Simulation summary

cubic gadolinium aluminum oxide (Gd$_3$AlO) in Pm$\bar{3}$m | r2SCAN meta-GGA | enthalpy of formation: -1.4 eV per atom
cubic neodymium palladium arsenide (Nd$_2$Pd$_{21}$As$_6$) in Fm$\bar{3}$m, hydrogen at an interstitial site | r2SCAN meta-GGA (remark: 4f moments left out) | E$_{bind}$ (single H interstitial): -0.24 eV | effective volume of one added hydrogen atom: 3.4 Å3 | H-induced change in net cell magnetic moment (one atom added): 0.00 μB